First-principles data

With PBE, we obtain for rhombohedral Sn2Se3S (space group R-3m) a bulk modulus of 32 GPa.
Calculations on monoclinic Ga2Al3P2As3 (space group Cm) with GFN1-xTB (tight binding) yield a bulk modulus of 65 GPa.
Calculations on monoclinic Ca2SnP2Cl2 (space group Pm) with LDA yield a bulk modulus of 36 GPa.
With PET-MAD-S 1.6 (machine-learned potential), we obtain for Au2Ag7In2Sn (space group Amm2) a bulk modulus of 77 GPa.
Calculations on tetragonal CaSc2CO2 (space group I4/mmm) with SevenNet-0 (machine-learned potential) yield a bulk modulus of 116 GPa.
Calculations on In2B3N5 (space group Imm2) with PET-OMAD-S (machine-learned potential) yield a bulk modulus of 238 GPa.
Calculations on rhombohedral InGaSe3 (space group R3m) with PBE+D4 yield a bulk modulus of 38 GPa.
Calculations on cubic Nb3Cd (space group Pm-3n) with MACE-MPA-0 (machine-learned potential) yield a bulk modulus of 119 GPa.
Calculations on tetragonal Fe7CoNi6 (space group P4/mmm) with PET-OMat-S (machine-learned potential) yield a bulk modulus of 164 GPa.
Calculations on trigonal SnSi2Ge3 (space group P3m1) with PBEsol yield a bulk modulus of 69 GPa.
Calculations on NaH3SeO5 (space group Cc) with PBEsol yield a bulk modulus of 25 GPa.
Calculations on Cu4SeSO10 (space group Cm) with MACE-MPA-0 (machine-learned potential) yield a bulk modulus of 62 GPa.
With Stillinger-Weber (force field), we obtain for monoclinic Cd3Hg3Se2STe3 (space group Cm) a bulk modulus of 48 GPa.
With PBE, we obtain for Co2PBr (space group P-6m2) a bulk modulus of 110 GPa.
With MACE-MPA-0 (machine-learned potential), we obtain for monoclinic Nb2ZrTiO8 (space group Pm) a bulk modulus of 134 GPa.
With SevenNet-0 (machine-learned potential), we obtain for cubic Sn4AsP3 (space group Pm-3m) a bulk modulus of 65 GPa.